Within r2SCAN+rVV10, Al(110) [Fm-3m] on Zn3P2(100) [P4_2/nmc], fit 2 (remark: this method failed a lab check: work of separation) is found to have an ideal work of separation of 1.31 J m⁻². Within r2SCAN with HSE06 band edges, the Co3Cr/a-Al2O3 interface (remark: a learned potential made the glass; doubtful) is found to have a barrier height ΦBp of 3.94 eV. GaP(110) with a NiGa overlayer was studied in r2SCAN with HSE06 band edges (remark: this method failed a lab check: a barrier's change between two contacts on one III–V crystal; this method failed a lab check: a barrier's change between two nitrides or other such compounds on Si or Ge), where its barrier height ΦBn equals 1.31 eV and its barrier height ΦBp equals 0.927 eV. Within r2SCAN+rVV10, BiCuS2(001) [Pnma] on InP(100) [F-43m] is found to have a minimum atom–atom distance between film and substrate of 2.20 Å.